Simulation summary

We ran r2SCAN on Ni6RhCu (space group Fmmm) and found that its E_form is 0.0 eV atom⁻¹. When Nb3Ni (space group Cmmm) is calculated with r2SCAN (remark: metallic, and in good metals electrons carry most of the heat), the B/G is 3.16, the longitudinal wave velocity is 5.50 km s⁻¹, the transverse sound velocity is 2.59 km s⁻¹, the average sound velocity is 2.92 km s⁻¹, the T_Debye is 344 K and the glass limit of κ_lat is 0.93 W/(m K). When Rb3Eu(BO3)2 (space group Pnnm) is calculated with HSE06, the calculated smallest direct gap is 2.55 eV. When RbBa2Cr2Cl11 (space group I4/mmm) is calculated with r²SCAN+U+rVV10, the E_form is -2.1 eV atom⁻¹. When LaCm(PO4)2 (space group I-4m2) is calculated with HSE06, the calculated smallest direct gap is 7.05 eV and the bandgap calculated with spin–orbit coupling (SOC) is 6.11 eV. We ran r2SCAN on ZrFe5Ga7 (space group Imm2) and found that its Bader volume averaged over Zr sites is 15.0 Å3, its Bader volume averaged over Fe sites is 12.5 Å3 and its Bader volume averaged over Ga sites is 15.2 Å3. We ran HSE06 on indium telluride chloride (space group P21/c) and found that its calculated band gap is 2.5 eV. We ran r2SCAN on K3ErSi3O8(OH)2 (space group Pnma) and found that its b-axis electron effective mass is 0.46 m₀, its c-axis electron effective mass is 0.50 m₀ and its effective mass of electrons along the crystallographic a axis is 0.50 m₀. We ran r2SCAN on Y2Fe3Sn5 (space group C2/m) and found that its E_form is -0.2 eV atom⁻¹. When AgInF6 (space group R-3) is calculated with r2SCAN, the average electron effective mass is 16.00 m₀. We ran r²SCAN+rVV10 on C16H14N4O6 (space group C2/c) and found that its m*_DOS (electrons) is 4.0 m₀, its effective density of states for electrons at room temperature is 2e+20 per cm³, its energy of the next conduction band above the lowest one is 0.00 eV, its mh* is 17 m₀, its valence-band density-of-states effective mass is 17 m₀ and its effective valence band density of states (300 K) is 1.7e+21 per cm³. We ran r2SCAN on CaCu2Zn3 (space group P6/mmm) and found that its real dielectric function ε1(633 nm) is -15 and its ε2 at 633 nm is 7.8. When LaMg2Pd4Al (space group R-3m) is calculated with r2SCAN, the incompressibility is 89 GPa. We ran r2SCAN on YSc2Ni4Ge4 (space group Immm) and found that its unscreened Drude ħω_p is 2.66 eV, its smallest eigenvalue of the unscreened plasma frequency tensor is 2.03 eV, its lowest-energy plasmon is 16.72 eV, its solar absorptance of an opaque sample is 50 %, its visible light transmission (VLT) through a 10 nm film is 24 % and its width of the energy range where the principal components of Re ε differ in sign is 0.00 eV. We ran r2SCAN on Ag5Au2Ga2 (space group C2/m) and found that its calculated band gap is 0.0 eV. We ran r2SCAN on Na3ZrF8 (space group Cmcm) and found that its Bader volume averaged over Na sites is 8.6 Å3, its Bader volume averaged over Zr sites is 9.8 Å3 and its Bader volume averaged over F sites is 17.6 Å3.